{"compound": "outward diffusion of S at the Si-terminated tetragonal WSi2(112) surface", "system": "1.2 S atoms/nm², from its most stable site 2.15 to 4.3 Å deep to that up to 2.15 Å deep", "method": "r2SCAN+rVV10 on rescaled rev-vdW-DF2 geometries", "remark": "not checked against measurements; metastable, as a structure with a displaced host atom lies over 1 eV lower; a lower route may have been missed; the saddle leads to a state with a displaced host atom; not the effective barrier, as the route passes a lower minimum that would trap the atom", "saddle-point energy relative to the initial site, ZPE not included [eV]": 0.57}